Simulation summary

r2SCAN meta-GGA run on Ga4Mn2Y (space group I4/mmm) finished: field gradient Vzz (Ga) = -2.81 ×10²¹ V/m², field gradient's asymmetry (Ga) = 0.92, quadrupole coupling size (Ga) = 11.6 MHz, highest NQR line (Ga) = 6.59 MHz
r2SCAN+U run on Ce3O8Pu (space group R-3m) finished: formation energy = -3.73 eV/atom